DFT results

- K2PtI6 (I4/m): r2SCAN+rVV10 formation energy -0.88 eV per atom
- NaAg (Pm-3m): DFT (r2SCAN) formation energy 0.09 eV per atom
- BSeF (Amm2): r2SCAN+rVV10 formation energy -1.35 eV per atom
- MoSi2-type Ti$_2$Zn: DFT (r2SCAN) formation energy -0.18 eV per atom